| compound | case | theory | remark | result |
|---|---|---|---|---|
| reaction Ti(HN(CH3)2)(N(CH3)2)(NH)* → Ti(N(CH3)2)(NH)* + HN(CH3)2* on N/Ti-terminated TiN(100) | - | harmonic transition-state theory on RPBE//rev-vdW-DF2 | - | log10 of the forward rate constant in s⁻¹ (200 °C) 4.6; log10 of the forward rate constant in s⁻¹ (300 °C) 5.9; log10 of the forward rate constant in s⁻¹ (400 °C) 6.8; log10 of the backward rate constant in s⁻¹ (300 °C, per site at unit coverages) 7.9 |
| loss of one Cl atom from adsorbed SiBr2Cl to the surface, forming SiBr2* and Cl*, on Si-terminated WSi2(112) in the tetragonal phase | - | harmonic transition-state theory on optB88-vdW//rev-vdW-DF2 | the same calculation in rev-vdW-DF2 missed its lab check on barriers | log10 of the forward rate constant in s⁻¹ (200 °C) 9.1; log10 of the forward rate constant in s⁻¹ (300 °C) 9.7; log10 of the forward rate constant in s⁻¹ (400 °C) 10.1; log10 of the backward rate constant in s⁻¹ (300 °C, per site at unit coverages) 6.2 |
| surface step TiF4* + AlI3* → AlFI3* + TiF3* on the aluminum-terminated (110) face of Al3Ti | - | harmonic transition-state theory on optB88-vdW//rev-vdW-DF2 | the same calculation in rev-vdW-DF2 missed its lab check on barriers; only an estimate, as no saddle converged; further bonds break past the saddle | log10 of the forward rate constant in s⁻¹ (200 °C, per site at unit coverages) -11.3; log10 of the forward rate constant in s⁻¹ (300 °C, per site at unit coverages) -7.0; log10 of the forward rate constant in s⁻¹ (400 °C, per site at unit coverages) -4.0; log10 of the backward rate constant in s⁻¹ (300 °C, per site at unit coverages) 3.0 |
| the reaction AlBr2Cl* → AlBr2* + Cl* on Al-terminated γ-TiAl(110) | - | harmonic transition-state theory on RPBE//rev-vdW-DF2 | - | log10 of the forward rate constant in s⁻¹ (200 °C) 10.9; log10 of the forward rate constant in s⁻¹ (300 °C) 11.2; log10 of the forward rate constant in s⁻¹ (400 °C) 11.5; log10 of the backward rate constant in s⁻¹ (300 °C, per site at unit coverages) 11.3; log10 of the reaction probability per collision from the gas (300 °C) 0.0 |
| reaction Ir(C2H4)* → Ir* + C2H4* on Ir(111) precovered with 3.9 CO per nm² | 1.03 nm² cell | harmonic transition-state theory on rev-vdW-DF2 | this method missed its lab check on clean surfaces' barriers; DFT didn't follow the whole path | log10 of the forward rate constant in s⁻¹ (200 °C) -2.3; log10 of the forward rate constant in s⁻¹ (300 °C) 0.2; log10 of the forward rate constant in s⁻¹ (400 °C) 2.0; log10 of the backward rate constant in s⁻¹ (300 °C, per site at unit coverages) 10.4 |
| the reaction NO* → N* + O* on Ru(10-11) | - | harmonic transition-state theory on rev-vdW-DF2 | this method missed its lab check on barriers | log10 of the forward rate constant in s⁻¹ (200 °C) 11.8; log10 of the forward rate constant in s⁻¹ (300 °C) 12.0; log10 of the forward rate constant in s⁻¹ (400 °C) 12.2; log10 of the backward rate constant in s⁻¹ (300 °C, per site at unit coverages) -7.8 |
| IrH(PF3)4* → IrH(PF3)3* + PF3* reaction on silicon-terminated IrSi(011) (axes b < a < c) | - | harmonic transition-state theory on RPBE//rev-vdW-DF2 | no saddle, as the path falls straight to the products; the reactant is unbound in this method, so this means little | log10 of the forward rate constant in s⁻¹ (200 °C) 6.0; log10 of the forward rate constant in s⁻¹ (300 °C) 7.2; log10 of the forward rate constant in s⁻¹ (400 °C) 8.0 |
| the reaction CH2CCH2* → CH2CCH* + H* on Al/Ir-terminated IrAl(110) | - | harmonic transition-state theory on rev-vdW-DF2 | this method missed its lab check on barriers | log10 of the forward rate constant in s⁻¹ (200 °C) 8.1; log10 of the forward rate constant in s⁻¹ (300 °C) 9.0; log10 of the forward rate constant in s⁻¹ (400 °C) 9.6; log10 of the backward rate constant in s⁻¹ (300 °C, per site at unit coverages) 1.3; log10 of the reaction probability per collision from the gas (300 °C) 0.0 |